When Co3S4 [No. 227] is calculated with r2SCAN meta-GGA, the ρ_calc is 4.80 g/cc, the formation energy ΔE_cp relative to the most competing phases is -43 meV/atom and the atomisation energy per atom is 4.23 eV/atom. Experiment gives Co3S4 (Fd-3m) a density of 4.86 g/cm³ (linneite, cubic).